r2SCAN+rVV10 with HSE06 band edges run on CaZn2As2(10-11) (P-3m1)/HfO2(10-1) (P21/c) heterojunction finished: valence offset (film less substrate) = 3.96 eV, conduction offset (film less substrate) = -0.487 eV
r2SCAN+rVV10 with HSE06 band edges run on B(11-20) (R-3m)/ZnSe(110) (F-43m) heterojunction finished: valence offset (film less substrate) = 1.20 eV, conduction offset (film less substrate) = 0.909 eV
r2SCAN+rVV10 with HSE06 band edges run on CaCO3(10-14) (R-3c)/MgSiN2(010) (Pna21) heterojunction finished: valence offset (film less substrate) = -0.860 eV, conduction offset (film less substrate) = 0.685 eV
r2SCAN+rVV10 with HSE06 band edges run on Pmn21 Ag3PS4(100) on R-3m NaYS2(0001) finished: valence offset (film less substrate) = 0.594 eV, conduction offset (film less substrate) = -0.291 eV
r2SCAN+rVV10 with HSE06 band edges run on BaMg2Sb2(10-11) (P-3m1)/BiFeO3(11-20) (R3c) heterojunction finished: valence offset (film less substrate) = 2.47 eV, conduction offset (film less substrate) = 0.258 eV
r2SCAN+rVV10 with HSE06 band edges run on Sr3V2O8(0001) (R-3m)/NiF2(101) (P42/mnm) heterojunction, lattice match 2 finished: valence offset (film less substrate) = 1.31 eV, conduction offset (film less substrate) = 0.550 eV
r2SCAN+rVV10 with HSE06 band edges run on Sr3GeO(100) (Pnma)/BaZrO3(110) (Pm-3m) heterojunction finished: valence offset (film less substrate) = 4.57 eV, conduction offset (film less substrate) = 0.550 eV
r2SCAN+rVV10 with HSE06 band edges run on ZrO2(11-1) (P21/c)/Li2PdO2(001) (Immm) heterojunction finished: valence offset (film less substrate) = -1.29 eV, conduction offset (film less substrate) = 0.662 eV
r2SCAN+rVV10 with HSE06 band edges run on SnO2(100) (P42/mnm)/Ta3N5(001) (Cmcm) heterojunction finished: valence offset (film less substrate) = -2.94 eV, conduction offset (film less substrate) = -2.32 eV
r2SCAN+rVV10 with HSE06 band edges run on MgBe2N2(0001) (P-3m1)/SrO2(001) (I4/mmm) heterojunction finished: valence offset (film less substrate) = 1.48 eV, conduction offset (film less substrate) = 2.20 eV
r2SCAN+rVV10 with HSE06 band edges run on MoS2(0001) (P63/mmc)/K3OI(100) (Pm-3m) heterojunction finished: valence offset (film less substrate) = -0.427 eV, conduction offset (film less substrate) = -1.34 eV
r2SCAN+rVV10 with HSE06 band edges run on P42/mnm SnO2(100) on Pnma LaScO3(001), fit 2 finished: valence offset (film less substrate) = 0.0233 eV, conduction offset (film less substrate) = -2.96 eV